Calculations on orthorhombic ScWB₄ in Pbam, No. 55 (temperature: 600, bands: hse06, doping: 20) with Boltzmann transport with scattering in proportion to the density of states (r2SCAN's bands fitted to HSE06's, with spin-orbit coupling) yield a thermoelectric power for 10²⁰ electrons/cm³ at 600 K assuming a relaxation time inversely proportional to the density of states of -229 μV/K and a S (p = 10²⁰ cm⁻³, T = 600 K, τ⁻¹ ∝ DOS) of 139 μV/K.

Calculations on tetragonal BaTe₂ in I4/mmm, No. 139 (temperature: 600, bands: hse06, doping: 20) with Boltzmann transport with scattering in proportion to the density of states (r2SCAN's bands fitted to HSE06's, with spin-orbit coupling) yield a thermoelectric power for 10²⁰ electrons/cm³ at 600 K assuming a relaxation time inversely proportional to the density of states of -173 μV/K and a S (p = 10²⁰ cm⁻³, T = 600 K, τ⁻¹ ∝ DOS) of 125 μV/K.